Simulation summary

[DFT-r2SCAN] LiNbO3-type magnesium titanate in R3c, No. 161, Cd atom occupying a Ti lattice site, sublattice concentration 1/8: lattice parameter along the a axis = 5.099 Å, length of lattice vector c = 13.88 Å, average bond length at the dopant site (3 nearest neighbors) = 2.123 Å, relative change in volume per atom = 2.381 %
[rVV10] Sn3Ge2S5Se5 in Cm, No. 8: B_0 = 36 GPa
[DFT-r2SCAN] V9Mo2 in C2/m, No. 12: lattice parameter along the a axis = 12.45 Å, lattice parameter b = 4.287 Å, length of lattice vector c = 6.490 Å, ρ_calc = 7.193 g/cm3, mean nearest-neighbor separation = 2.545 Å, β (conventional cell) = 119.9 °
[DFT-PBEsol] SrPtZn (010) in Pnma, No. 62, d_slab = 6.7 Å: N(E) within ~0.2 eV of E_F = 0.350 states/eV per atom
[PBEsol+DMFT] RhCo5Ni2 (100) in Pmmn, No. 59, d_slab = 4.0 Å: calculated band gap = 0.00 eV
[DFT-HSE06] Fe5Al3B2 in P4/mbm, No. 127 (remark: doubtful): E_form = -0.02 eV per atom
[rVV10] Te2Se in R3m, No. 160, neutral Se on the Te site (3-fold site), Te-rich case, periodic cell with 48 atoms: formation energy E_f = -0.25 eV
[DFT-r2SCAN] CePd2Si2, (100) thin film, thickness ≈ 8 Å, Ca substituted for the outermost Ce (remark: doubtful): work function φ = 4.08 eV
[DFT-HSE06] USb in Pm-3m: calculated band gap = 0.00 eV; vs measured: USb (NaCl type, Fm-3m): band gap 0 eV (metallic, no gap)
[DSH] wurtzite magnesium telluride, Hf atom occupying a Mg lattice site, sublattice concentration 1/18: calculated largest gap near E_F = 2.276 eV, calculated highest occupied to lowest unoccupied eigenvalue gap = 1.608 eV, net μ_spin per cell = 2 Bohr magnetons, maximum spin magnetic moment on a single atom = 1.219 Bohr magnetons; vs measured: undoped MgTe (β, wurtzite, P63mc): band gap 3.49 eV (direct)
[DFT-HSE06] double perovskite Sr2YSbO6: lattice parameter along the a axis = 5.799 Å, lattice parameter b = 5.857 Å, length of lattice vector c = 10.05 Å, ρ_calc = 5.725 g/cm3, mean nearest-neighbor separation = 2.119 Å, β (conventional cell) = 125.0 °
[DFT-r2SCAN] LaAuS2 in C2/m: lattice parameter along the a axis = 7.537 Å, lattice parameter b = 4.600 Å, length of lattice vector c = 7.133 Å